First-principles data

substrate-free ZrO2 film with a thickness of 8 cation layers, cut parallel to the (011) plane of the polar Pca21 crystal, polar axis along c, under +3% biaxial strain, 1 OH⁻ adsorbed on the positive surface and 1 H⁺ on the negative surface per 40 Å² cell | r²SCAN+rVV10 (remark: not checked against measurements) | energy of the equally strained crystal that it was cut from relative to the bulk monoclinic (P21/c) phase without strain 96.5 meV per cation